Simulation summary

We ran DFT-HSE06 on In_W point defect in suspended monolayer 2H-WS2 (remark: such values missed their lab check) and found that its (−1/−2) charge transition level above the VBM is 2.37 eV, its (−1/−2) charge transition level below the CBM is -0.01 eV and its ε(-1/-2) vs. vacuum is -3.74 eV.
When a Cl atom (in Cl3Ta; bonded to Ta, and to Mo of the surface) of reacted TaCl5 (split into Cl3Ta (on Mo) and 2 × Cl (on Mo)) on clean Mo(110) surface (coverage 0.89 per nm²) is calculated with r2SCAN on r2SCAN+rVV10 geometries (remark: other products may be lower), the Q_Bader of Cl (ground state) is -0.61 e, the Bader charge of Cl with the core hole (hole charge included) is -0.07 e and the number of electrons gained by the adsorbate on core-hole formation from Bader analysis, which overestimates the charge transfer is 0.73.
We ran rev-vdW-DF2 on MoO2(NH3)* → MoO2(NH2)* + H* on the Mo/N-terminated β-Mo2N(001) surface (remark: this method puts whole depositions too far uphill) and found that its surface reaction energy ΔE, each adsorbate in its own cell is -0.36 eV.
When Ag on Sc's site in Al3Sc in Pm-3m is calculated with optB86b-vdW on r2SCAN geometries (remark: not checked against measurements), the Ag impurity formation energy, referenced to bulk Ag and bulk Sc is 2.82 eV.
When pseudomorphic Cu on Pd(110) (2 monolayers) is calculated with r2SCAN+rVV10 (remark: the program warned about an electronic state; the slab's magnetism may be an artefact), the electronic work function (EWF) is 4.26 eV, the nearest-neighbour distance between first-layer atoms and substrate Pd atoms is 2.69 Å, the Bader charge per atom in the first layer is 0.13 e, the abs(ms) per atom in the topmost layer, Hirshfeld partitioning is 0.01 μB and the d-band center (εd) of the topmost layer relative to EF is -2.00 eV.
When TiAlN2 in I41/amd (an ordered alloy) is calculated with DFT-r2SCAN, the average Bader atomic charge, Ti is 1.84 e, the average Bader atomic charge, Al is 2.54 e and the average Bader atomic charge, N is -2.19 e.
We ran PBEsol on r2SCAN geometries on an extra Si atom in amorphous W36Si14N50 (relaxed from the largest voids, mean over sites) (remark: not checked against measurements; a learned potential made the glass) and found that its insertion energy relative to bulk Si is -0.25 eV.
We ran LAK on r2SCAN geometries on an In atom (bonded to 5 O at 2.09 to 2.30 Å) in amorphous In-Ga-Zn oxide (In:Ga:Zn = 1:2:1) (defect-free, quenched sample 1) (remark: such values missed their lab check, which had only other elements; a learned potential made the glass) and found that its ¹¹⁵In C_Q is -213 MHz.